[DFT-HSE06] BaSi7P10 (P1), +1.6% biaxial strain in the (001) plane, other dimensions held: theoretical minimum vertical band gap = 1.569 eV, energy relative to the unstrained structure = 5.441 meV per atom, average in-plane normal stress (+ tensile, − compressive) = 2.377 GPa